Simulation summary

According to r²SCAN, averaged at 300 K, ScTlF₆ in R3̄, #148 has a mean hole mass of 8.68 mₑ.
At the DFT (r2SCAN) level, a (001) slab of Pd₂YBa in Pmmn, #59 shows a work function of 1.87 eV.
According to r²SCAN+rVV10, Ag2BrCl in R-3m has a density of 6.20 g/cm³, an energy above competing phases of 3 meV/atom and a cohesive energy of 2.83 eV/atom.
According to DFT (PBEsol), AlInAs₂ on +1%-strained GaInAs₂ (cation first) has a size of the barrier's strain of 0.871 %.
At the DFT (r2SCAN) level, a (131) slab of RhLaGe₂ in Cmcm, #63 shows a work function of 3.75 eV.
At the r²SCAN+rVV10 with independent particles and HSE06's gap, at long wavelengths level, CdCsPO₄ in P6₃, #173 (gap: HSE06, wavelength: 589, thickness: 500) shows a long-wave refractive index by independent particles of 1.63 and a long-wave birefringence by independent particles of 0.028.
At the PBE with harmonic solubility and trapping level, H in Rh containing 1000 ppm Ir at 150 °C shows a log10 of the apparent Sieverts' constant in mol/(m³ Pa^½) of -2.98.
At the PBE perturbation theory for the electronic part and Born charges, with r²SCAN-D4 force constants level, chabazite-type SiO₂ with 2 bridging CH₂ groups shows a static permittivity of 2.86.
According to DFT (PBE), the oxygen-bridged dimer HO–Si(NH)–O–Si–PH₂ at a strain of +0.5% has a strain and crowding energy of 0.73 eV per dimer and an ionisation energy of 4.65 eV.
At the DFT (r2SCAN) level, Sn₉Cu₆Rh₁₄ in C2/m, #12 shows a volume of 15.4 Å³/atom.
At the DFT (r2SCAN) level, a (102) slab of Pt₅SbP in P4/mmm, #123 shows a surface energy of 0.64 J/m2.
According to DFT (PBE), a (001) slab of AuBa in Pnma, #62 has a work function of 2.34 eV.